First-principles data

We ran r²SCAN on RbBrF (I4/mmm) and found that its calculated bandgap is 2.6 eV.
We ran PBEsol on tetragonal intermetallic TiV3 (P4/nmm) and found that its calculated bandgap is 0.0 eV.
When BiSbO4 (I41/a) is calculated with HSE06, the calculated bandgap is 3.7 eV.
When rhombohedral In2AlGaSe6 (indium aluminum gallium selenide) (R3m) (superlattice period 2 + 2) is calculated with M06 (remark: doubtful: differences from other cells or methods may come from unequal k-meshes, smearings or other settings), the calculated bandgap is 2.1 eV.
We ran HSE06 on tetragonal NiO (nickel oxide) (P4_2/mmc) and found that its calculated bandgap is 2.3 eV. In the lab, NiO (rock salt, Fm-3m) shows a band gap of 3.7 eV.
When BaSr2TeSe2 (Cc) is calculated with DD-RSH-CAM, the calculated bandgap is 3.1 eV.
We ran HSE06 on tetragonal CdHgSe2 (cadmium mercury selenide) (P4/mmm) (superlattice period 1 + 1) and found that its calculated bandgap is 0.0 eV.
When cubic NiGe2 (nickel germanide) (Fm-3m) is calculated with HSE06, the calculated bandgap is 0.0 eV.
We ran HSE06 on orthorhombic intermetallic Ag4InGa (Amm2) (superlattice period 1 + 1) and found that its calculated bandgap is 0.0 eV.
When monoclinic Mg2C3 (magnesium carbide) (C2/m) is calculated with revTPSS, the calculated bandgap is 1.6 eV.
When trigonal K2ScInO4 (potassium scandium indium oxide) (P-3m1) (superlattice period 1 + 1) is calculated with DD-RSH-CAM, the calculated bandgap is 5.6 eV.
We ran r²SCAN on orthorhombic intermetallic Co2Ni (Pnma) and found that its calculated bandgap is 0.0 eV.
We ran MS-B86bl on PbSnSe2 (R3m) and found that its calculated bandgap is 0.7 eV.
When orthorhombic intermetallic Y2PdAl (Amm2) is calculated with PBEsol, the calculated bandgap is 0.0 eV.
We ran SCAN on InAlSb2 (P63mc) and found that its calculated bandgap is 0.0 eV.
When Sn3Pb3Se2Te4 (Pm) is calculated with HSE06, the calculated bandgap is 0.3 eV.